Calculated properties

Compound, Symmetry, Case, Method, Work function [eV]
tetragonal titanium nickel germanide (Ti4Ni4Ge7), I4/mmm, "(411) face, no spin", DFT (PBEsol), 4.63
orthorhombic intermetallic ReCoBe(121), Imma, -, r2SCAN meta-GGA, 4.88
cubic vanadium gallium nitride (V3Ga2N), P4132, (110) face, r2SCAN meta-GGA, 4.39
Co3ZnN, Pm-3m, (111) surface, r2SCAN meta-GGA, 5.24
rhombohedral calcium nickel boride (Ca3Ni7B2), R-3m, "(0001) face, no spin", r2SCAN meta-GGA, 2.60
V3Cr2Ga, P-3m1, "(01-11) surface, no spin", DFT (PBEsol), 4.09
CaGdHg2, Fm-3m, (110) surface, r²SCAN+rVV10, 3.48
orthorhombic iridium germanide (IrGe), Pnma, (101) face, r2SCAN meta-GGA, 4.96
orthorhombic cobalt copper germanide (Co2CuGe2), Pmma, (211) face, r2SCAN meta-GGA, 4.72
orthorhombic intermetallic ZrTi2Ni(041), Cmcm, no spin, r2SCAN meta-GGA, 3.56
HfZr4N5, I4/m, (001) surface, r2SCAN meta-GGA, 2.15
monoclinic titanium tantalum niobium carbide (Ti2Ta2NbC5), C2/m, (10-3) face, r2SCAN meta-GGA, 3.61